Calculations on an N vacancy with added H near the interface of Si3N4 on Si(001) (2.1 Å into the amorphous Si3N4 from interface 1) with HISS (remark: one site in one model; one charge is only metastable; includes a wider rearrangement of the stack; the defect moves or rebonds away from this site; the same calculation in HSE06 missed its lab check) yield a (+1/0) charge transition level above the Si VBM of -2.38 eV and a (0/-1) charge transition level above the Si VBM of 2.72 eV.
With HISS, we obtain for the H-decorated V_O near the interface of HfO$_2$/SiO$_2$/Si(001) (0.1 Å from the upper (001) face of Si, interface 1, into amorphous SiO$_2$) (remark: one site in one model; a metastable level in HSE06; the same calculation in HSE06 missed its lab check) a (+1/0) charge transition level above the Si VBM of 1.03 eV and a (0/-1) charge transition level above the Si VBM of 1.10 eV.
With r2SCAN meta-GGA, we obtain for O vacancy close to the Si(001)/Si$_4$O$_5$N$_2$ interface (0.6 Å into the a-Si$_4$O$_5$N$_2$ from interface 1) (remark: one site in one model; one charge is only metastable; the same calculation in HSE06 missed its lab check) a (+2/+1) charge transition level above the Si VBM of -0.43 eV, a (+2/0) charge transition level above the Si VBM of -0.63 eV, a (+1/0) charge transition level above the Si VBM of -0.83 eV, a (0/-1) charge transition level above the Si VBM of 1.30 eV and a (-1/-2) charge transition level above the Si VBM of 1.60 eV.
Calculations on N on O's site near the interface of SiO2 on Si(001) (0.3 Å into the Si from interface 2, at a site bonded to 2 Si) with r2SCAN meta-GGA (remark: one site in one model; the same calculation in HSE06 missed its lab check) yield a (0/-1) charge transition level above the Si VBM of 0.21 eV.
With HISS, we obtain for an N vacancy with 2 F atoms added near the interface between Si$_2$N$_2$O and Si(001) (0.2 Å deep in Si, measured from interface 1) (remark: one site in one model; one charge is only metastable; includes a wider rearrangement of the stack; the same calculation in HSE06 missed its lab check) a (+1/0) charge transition level above the Si VBM of 1.46 eV and a (0/-1) charge transition level above the Si VBM of 1.81 eV.
With HSE06 hybrid DFT, we obtain for an O vacancy with 2 H atoms added near the interface between HfO$_2$ and Si(001) (2.7 Å from the upper (001) face of Si, interface 1, into amorphous HfO$_2$) (remark: one site in one model; this method missed its lab check) a (+2/0) charge transition level above the Si VBM of 0.95 eV.
With TASK, we obtain for interstitial H near the Si(001)/Al$_2$O$_3$ interface (7.9 Å into the Si from interface 2, lower (001) face of Si against Al$_2$O$_3$, bonded to 2 Si at charge +1 and to 1 Si at charge -1) (remark: one site in one model; its depth differs with its charge; the same calculation in HSE06 missed its lab check) a (+1/-1) charge transition level above the Si VBM of 0.61 eV.
Calculations on N on Si's site near the interface of pseudomorphic Si0.75Ge0.25 on Si(001) (3.7 Å into the Si from interface 1, at a site bonded to 4 Si) with HSE06 hybrid DFT (remark: one site in one model; this method missed its lab check) yield a (0/-1) charge transition level above the Si VBM of 0.88 eV and a thermodynamic transition level (0/-1), energy below the conduction band minimum of Si of 0.24 eV.
With HSE06 hybrid DFT, we obtain for a Si-site vacancy close to the interface of a Hf$_{0.5}$Zr$_{0.5}$O$_2$/SiO$_2$ bilayer on Si(001) (4-fold Si-coordinated site in Si, 7.2 Å away from interface 1, where the upper Si(001) face meets SiO$_2$) (remark: one site in one model; one charge is only metastable; a nearby site is lower; a lower state of another sort isn't counted; this method missed its lab check) a (+2/+1) charge transition level above the Si VBM of -0.11 eV, a thermodynamic transition level (+2/+1), energy below the conduction band minimum of Si of 1.24 eV, an ε(+2/+1) − E$_{VBM}$, a-SiO$_2$ of 3.87 eV, an E$_C$ − E$_t$ (+2/+1, a-SiO$_2$) of 3.61 eV, an ε(+2/+1) − E$_{VBM}$, a-Hf$_{0.5}$Zr$_{0.5}$O$_2$ of 3.00 eV and an E$_C$ − E$_t$ (+2/+1, a-Hf$_{0.5}$Zr$_{0.5}$O$_2$) of 2.30 eV.
Calculations on a Si vacancy near the interface of ZrO2/SiO2 on Si(001) (7.2 Å into the Si from interface 1, the upper (001) face of Si against SiO2, at a site bonded to 4 Si) with r2SCAN meta-GGA (remark: one site in one model; one charge is only metastable; a nearby site is lower; a lower state of another sort isn't counted; the same calculation in HSE06 missed its lab check) yield a (+2/+1) charge transition level above the Si VBM of -0.29 eV.
With r2SCAN meta-GGA, we obtain for an O vacancy near the interface in Al$_2$O$_3$/SiO$_2$/Si(001) (interface 4 (bottom Si(001) face against a-SiO$_2$), d = 2.6 Å into the SiO$_2$, site bonded to 2 Si atoms) (remark: one site in one model; a metastable level in HSE06; the defect moves or rebonds away from this site; the same calculation in HSE06 missed its lab check) a (+2/+1) charge transition level above the Si VBM of 0.17 eV.